Q: What does r2SCAN meta-GGA give for Sr2Ag3Al4Si (P-4m2)?
A: The ⟨q_Bader⟩(Sr) is 1.37 e, the ⟨q_Bader⟩(Ag) is -1.63 e, the ⟨q_Bader⟩(Al) is 0.92 e and the ⟨q_Bader⟩(Si) is -1.53 e.

Q: What does r2SCAN meta-GGA give for Na3ZnF6 (P21/c)?
A: The ⟨q_Bader⟩(Na) is 0.91 e, the ⟨q_Bader⟩(Zn) is 1.73 e and the ⟨q_Bader⟩(F) is -0.74 e.

Task: estimate the r2SCAN meta-GGA result for SrCaIrO6 (P-31c).
Answer: ⟨q_Bader⟩(Sr) 1.69 e, ⟨q_Bader⟩(Ca) 1.60 e, ⟨q_Bader⟩(Ir) 2.61 e and ⟨q_Bader⟩(O) -0.98 e

Task: estimate the r2SCAN meta-GGA result for LaIrGe (P63/mmc).
Answer: ⟨q_Bader⟩(La) 1.60 e, ⟨q_Bader⟩(Ir) -1.41 e and ⟨q_Bader⟩(Ge) -0.20 e

Task: estimate the r2SCAN+U result for Rb2NiPd2O6 (C2/m).
Answer: ⟨q_Bader⟩(Rb) 0.86 e, ⟨q_Bader⟩(Ni) 1.30 e, ⟨q_Bader⟩(Pd) 1.44 e and ⟨q_Bader⟩(O) -0.98 e

Task: estimate the r2SCAN+rVV10 result for AuGaTe2 (P1).
Answer: ⟨q_Bader⟩(Au) -0.34 e, ⟨q_Bader⟩(Ga) 0.71 e and ⟨q_Bader⟩(Te) -0.19 e

Q: What does r2SCAN meta-GGA give for Sc2Ti3Ge4 (P21/c)?
A: The ⟨q_Bader⟩(Sc) is 1.51 e, the ⟨q_Bader⟩(Ti) is 1.21 e and the ⟨q_Bader⟩(Ge) is -1.66 e.

Task: estimate the r2SCAN+rVV10 result for C26H38N4O8P2 (P-1).
Answer: ⟨q_Bader⟩(C) 0.10 e, ⟨q_Bader⟩(H) 0.19 e, ⟨q_Bader⟩(P) 3.64 e, ⟨q_Bader⟩(O) -1.45 e and ⟨q_Bader⟩(N) -1.34 e

Task: estimate the r2SCAN meta-GGA result for YPtCu4 (F-43m).
Answer: ⟨q_Bader⟩(Y) 1.72 e, ⟨q_Bader⟩(Pt) -1.08 e and ⟨q_Bader⟩(Cu) -0.16 e

Q: What does r2SCAN meta-GGA give for WFe2B4 (Immm)?
A: The ⟨q_Bader⟩(W) is 1.21 e, the ⟨q_Bader⟩(Fe) is 0.52 e and the ⟨q_Bader⟩(B) is -0.56 e.

Q: What does r2SCAN meta-GGA give for Sc2TiNi9 (P4/mmm)?
A: The ⟨q_Bader⟩(Sc) is 1.50 e, the ⟨q_Bader⟩(Ti) is 1.45 e and the ⟨q_Bader⟩(Ni) is -0.49 e.

Task: estimate the r2SCAN meta-GGA result for La2Mg3Ni2In (Cm).
Answer: ⟨q_Bader⟩(La) 1.09 e, ⟨q_Bader⟩(Mg) 1.09 e, ⟨q_Bader⟩(Ni) -2.19 e and ⟨q_Bader⟩(In) -1.07 e

Q: What does r2SCAN meta-GGA give for KHSi2O5 (Pnma)?
A: The ⟨q_Bader⟩(K) is 0.89 e, the ⟨q_Bader⟩(H) is 0.65 e, the ⟨q_Bader⟩(Si) is 3.34 e and the ⟨q_Bader⟩(O) is -1.64 e.

Task: estimate the r2SCAN meta-GGA result for Mg5Bi (Cmmm).
Answer: ⟨q_Bader⟩(Mg) 0.52 e and ⟨q_Bader⟩(Bi) -2.59 e

Task: estimate the r2SCAN+rVV10 result for CsAg2BiS3 (P21/c).
Answer: ⟨q_Bader⟩(Cs) 0.80 e, ⟨q_Bader⟩(Ag) 0.30 e, ⟨q_Bader⟩(Bi) 1.36 e and ⟨q_Bader⟩(S) -0.92 e

Q: What does r2SCAN meta-GGA give for Ba2AgZnSn2 (P-6m2)?
A: The ⟨q_Bader⟩(Ba) is 1.30 e, the ⟨q_Bader⟩(Ag) is -0.62 e, the ⟨q_Bader⟩(Zn) is -0.22 e and the ⟨q_Bader⟩(Sn) is -0.88 e.